Calculated properties

amorphous HfO2 surface with OH at an areal density of 6.7 nm⁻², surface Hf atom (bonded to 6 O and H; 3.8 Å below the adsorbate-free surface's top heavy atom; one of 2 alike) beside intact adsorbed BH3, at a coverage of 0.84/nm² by r2SCAN ΔSCF on r2SCAN+rVV10 geometries (remark: its lab check passed, but had no case like this; one small patch, and a learned potential made the glass; its calibration, in a metal, may not carry over; less sure for a transition metal in a compound) → Hf 4f7/2 binding energy (referenced to the vacuum level of the adsorbate-free surface, calibrated to one measured line) 20.53 eV